DFT results

Compound, Space group, System, measured, Theory, Remark, Result
indium gallium phosphide InGaP2, "Pmmn, #59", -, -, GGA-PBE, -, density of states within about 0.2 eV of the Fermi energy 0.381 states/eV per atom
O3 Pb1 Si1, "Pm-3m, #221", -, "O3 Pb1 Si1 (alamosite, P2/c): formation enthalpy -273.83 kcal/mol", GGA-PBEsol, -, E_form -1.88 eV/atom
Br1 Cs1 Ge1 I2, "Pmmm, #47", -0.8% biaxial strain in the (001) plane, -, LDA (VWN), -, calculated bandgap energy 1.35 eV
Sc2LuAlO6, P-6m2, -, -, HSE03, -, calculated direct band gap 5.010 eV
TiNiGe half-Heusler, -, -, -, GGA-PBEsol, -, C44 100.5 GPa; Poisson's ratio ν_H in the Hill approximation 0.264; longitudinal wave velocity of the polycrystalline aggregate 6.466 km s⁻¹; S-wave velocity of the polycrystalline material 3.663 km s⁻¹; elastic-constant Debye temperature T_D 496.2 K
intermetallic PbSn, "F222, #22", -, -, GGA-PBEsol, -, volume per atom 29.1 A^3/atom
Sn4S7Se, R3m, -, -, r²SCAN, doubtful: it includes the strain energy of another functional's geometry, E_form -0.48 eV/atom
GeSi2N4, P21/m, "+1.6% uniaxial strain along [010], other dimensions held", -, GFN1-xTB (tight binding), -, ΔE vs. the undeformed cell 3.122 meV atom⁻¹; tension-positive uniaxial stress 5.277 GPa